Computed values

Calculations on the (101̄0) surface plane of FeRbCl₃ [P6₃/mmc] (12.2 Å film) with PBEsol yield a surface energy per unit area of 0.08 J/m^2.
With PET-OMAD-S (machine-learned potential), we obtain for the (112̄0) surface plane of lanthanum yttrium oxide (LaYO₃) [P3̄m1] (3.8 Å film) a surface energy per unit area of 0.92 J/m^2.
Calculations on the (010) surface of C54 TiSi2 [Fddd] (10.3 Å film) with LDA yield a surface energy per unit area of 2.30 J/m^2.
With PBE+D3(BJ), we obtain for the (110) surface of zinc-blende AlP [F-43m] (5.8 Å film) a surface energy per unit area of 1.25 J/m^2.
Calculations on the (100) surface plane of W₃GeSi₅ [Fmm2] (6.8 Å film) with PBE (remark: doubtful: it includes the strain energy of another functional's geometry) yield a surface energy per unit area of 2.15 J/m^2.
Calculations on the (110) surface of WNi4 [I4/m] (12.0 Å film) with PBE (remark: doubtful: it includes the strain energy of another functional's geometry) yield a surface energy per unit area of 2.65 J/m^2.
Calculations on the (100) surface of D022 NbAl3 [I4/mmm] (3.8 Å film) with PBE (remark: doubtful: it includes the strain energy of another functional's geometry) yield a surface energy per unit area of 2.02 J/m^2.
With PET-OMAD-S (machine-learned potential), we obtain for the (100) surface plane of tantalum arsenide (TaAs) [I4₁md] (5.2 Å film) a surface energy per unit area of 2.46 J/m^2.
With MACE-MPA-0+D3(BJ) (machine-learned potential), we obtain for the (110) surface plane of indium antimonide-I (4.6 Å film) a surface energy per unit area of 0.50 J/m^2.
With LAK, we obtain for the (110) surface plane of BiCoTi [F4̄3m] (8.4 Å film) (remark: doubtful: it includes the strain energy of another functional's geometry) a surface energy per unit area of 1.28 J/m^2.
Calculations on the (101) surface plane of ThCr2Si2-type Ru₂BaAs₂ (4.0 Å film) with PBE yield a surface energy per unit area of 1.16 J/m^2.
With MACE-MPA-0+D3(BJ) (machine-learned potential), we obtain for the (110) surface plane of rock-salt zinc oxide [Fm3̄m] (6.1 Å film) a surface energy per unit area of 1.79 J/m^2.